RPBE//rev-vdW-DF2 gives the RhCl(PF3)2 + Al → Rh(PF3)2 + AlCl reaction with all species adsorbed on Rh(100) (remark: a bond is so stretched that an adsorbate may be little more than its pieces; the barrier may be far too high, as the path may not begin at the reactant's lowest pose) an energy barrier measured from the isolated adsorbed reactants of 0.27 eV.
RPBE//rev-vdW-DF2 predicts that the reaction of adsorbed IrF6 with adsorbed B to give adsorbed IrF5 and adsorbed BF on Ir(211) pre-covered with 3.7 B atoms per nm² (1.09 nm² surface supercell) (remark: the barrier may be too high, as the path starts above the reactants' lowest state) has an energy barrier measured from the isolated adsorbed reactants of 0.65 eV.